We ran a mean-field microkinetic model on r2SCAN+rVV10//rev-vdW-DF2 (worse than guessing on published processes) on thermal ALD of MoSi2 on Si-terminated hexagonal MoSi2(10-11) from Mo(N(CH3)2)4, then Si3H8 (doses: 10 Pa for 2 s then 100 Pa for 10 s, with 5 s purges) (remark: this model missed its lab check; growth from the precursor alone may be false; the model has no sink for the precursor's carbon, so any that stays limits growth; saturation is unsure, as dense layers rebuild the surface; unlimited, CVD-like growth from an endless supply of gas, off the film's composition) and found that its net Mo loading per cycle at T = 100 °C is 7.3 atoms/nm², its net Si loading per cycle at T = 100 °C is 4.9 atoms/nm², its net Mo loading per cycle at T = 200 °C is 1900 atoms/nm², its net Si loading per cycle at T = 200 °C is 1200 atoms/nm², its net Mo loading per cycle at T = 300 °C is 79000 atoms/nm² and its net Si loading per cycle at T = 300 °C is 15000 atoms/nm². We ran a mean-field microkinetic model on optB88-vdW//rev-vdW-DF2 (worse than guessing on published processes) on thermal ALD of Mo5Si3 on Mo5Si3(110) with Si termination, Mo((CH3)3CN)2(N(CH3)2)2 then SiH2I2 (doses: 10 Pa for 2 s then 100 Pa for 10 s, with 5 s purges) (remark: this model missed its lab check; growth from the precursor alone may be false; the model has no sink for the precursor's carbon, so any that stays limits growth; some by-products' volatility is assumed; saturation is unsure, as dense layers rebuild the surface; no growth of Mo5Si3, with solid Si3N4 favoured; that may be false, as this functional puts deposition too far uphill) and found that its net Mo loading per cycle at T = 200 °C is 0.016 atoms/nm², its net Si loading per cycle at T = 200 °C is 0.032 atoms/nm², its net Mo loading per cycle at T = 300 °C is 0.00 atoms/nm², its net Si loading per cycle at T = 300 °C is 0.00 atoms/nm², its net Mo loading per cycle at T = 400 °C is 0.00 atoms/nm² and its net Si loading per cycle at T = 400 °C is 0.00 atoms/nm². When thermal ALD of Mo on Mo(111) from MoF6, then SiH4 (doses: 10 Pa for 2 s then 100 Pa for 10 s, with 5 s purges) is calculated with a mean-field microkinetic model on r2SCAN+rVV10//rev-vdW-DF2 (worse than guessing on published processes) (remark: this model missed its lab check; some by-products' volatility is assumed; saturation is unsure, as dense layers rebuild the surface; no growth of Mo, with solid Mo5Si3 favoured; that may be false, as this functional puts deposition too far uphill), the net Mo loading per cycle at T = 100 °C is 0.00 atoms/nm². When thermal ALD of Mo2N by sequential MoO2Br2 and then (CH3)3CNH2 exposures on Mo/N-terminated β-phase Mo2N(001) (doses: 10 Pa for 2 s then 100 Pa for 10 s, with 5 s purges) is calculated with a mean-field microkinetic model on r2SCAN+rVV10//rev-vdW-DF2 (worse than guessing on published processes) (remark: this model missed its lab check; the model lacks some of a nitride's states, so a lack of growth may be false; no growth of Mo2N, with solid MoO2 favoured; that may be false, as this functional puts deposition too far uphill), the net Mo loading per cycle at T = 100 °C is 0.00 atoms/nm², the net N loading per cycle at T = 100 °C is 0.00 atoms/nm², the net Mo loading per cycle at T = 200 °C is 0.00 atoms/nm², the net N loading per cycle at T = 200 °C is 0.00 atoms/nm², the net Mo loading per cycle at T = 300 °C is 0.00 atoms/nm² and the net N loading per cycle at T = 300 °C is 0.00 atoms/nm².